{"compound": "AgCuIn2S4", "space_group": "Fmm2", "method": "PBEsol", "calculated bandgap [eV]": 0.00}
{"compound": "triclinic C5H6N2O4", "space_group": "P-1", "system": "+3% (010) biaxial strain", "method": "DD-RSH-CAM", "calculated bandgap [eV]": 7.74}
{"compound": "trigonal In3AlNAs3", "space_group": "P3m1", "system": "+1.2% (0001) biaxial strain", "method": "r²SCAN+SOC", "calculated bandgap [eV]": 0.00}
{"compound": "RbKNaAuF6", "space_group": "F-43m", "method": "HSE06", "calculated bandgap [eV]": 0.00}
{"compound": "cubic BaSrTiRuO6", "space_group": "F-43m", "method": "PBEsol+DMFT", "calculated bandgap [eV]": 0.00}
{"compound": "tetragonal MnGa2", "space_group": "P4/mmm", "method": "LDA", "calculated bandgap [eV]": 0.00}
{"compound": "tetragonal CuAuLi8", "space_group": "I4_1/a", "system": "-0.5% (001) biaxial strain", "method": "LDA+SOC", "calculated bandgap [eV]": 0.00}
{"compound": "Sr3ZnO4", "space_group": "Amm2", "system": "on the lattice of Ba3ZnO4", "method": "evGW0@r²SCAN", "calculated bandgap [eV]": 3.09}